Computed values

Compound  Space group  Case  Theory  Workfunction [eV]
MnSi  P4/mmm  (111) surface  DFT (r2SCAN)  3.94
(010) Fe<sub>7</sub>TaC surface  Cmmm, No. 65  -  DFT (r2SCAN)  3.97
(11-23) Pd<sub>6</sub>S surface  P-31c, No. 163  -  DFT (r2SCAN)  4.95
(010) C<sub>19</sub>N surface  P-1, No. 2  -  r2SCAN+rVV10  5.75
ScNi  Pm-3m  (211) surface, no spin  DFT (r2SCAN)  3.30
(01-15) Mn<sub>7</sub>Nb<sub>4</sub>Zr<sub>2</sub> surface  R-3m, No. 166  spin-paired calculation  DFT (PBEsol)  4.16
(110) Zn<sub>2</sub>AuRh<sub>3</sub>Y<sub>2</sub> surface  P4/mmm, No. 123  -  r2SCAN+rVV10  3.61
(10-11) NiAs-type BiRh surface  P6<sub>3</sub>/mmc, No. 194  -  DFT (r2SCAN)  4.18
(111) MnMoC surface  P2<sub>1</sub>/c, No. 14  -  DFT (PBEsol)  3.96
LuFeGe2  Cmcm  (170) surface, no spin  DFT (PBEsol)  4.38
(001) Al<sub>2</sub>Ta<sub>2</sub>Zr<sub>2</sub>HfSi surface  Cmcm, No. 63  -  DFT (r2SCAN)  3.67
B20 FeGe  P213  (201) surface  DFT (r2SCAN)  4.68
(20-21) Co<sub>9</sub>NbTa<sub>2</sub> surface  P-3m1, No. 164  -  DFT (r2SCAN)  4.93
(301) Ag<sub>4</sub>Ti surface  I4/m, No. 87  -  DFT (r2SCAN)  3.90
Mn2CuGa  Fm-3m  (211) surface  DFT (r2SCAN)  4.40
(10-3) Mn<sub>3</sub>Cr<sub>2</sub>H<sub>5</sub> surface  C2/m, No. 12  -  DFT (r2SCAN)  4.12